Computed values

formula & space group & case & functional & net magnetic moment of the vacancy supercell relative to the pristine supercell [μB] \\
\hline
BeZn$_3$O$_4$ & I$\bar{4}$2m, #121 & neutral vacant Zn site (Va$_{\mathrm{Zn}}$) & r2SCAN & 2 \\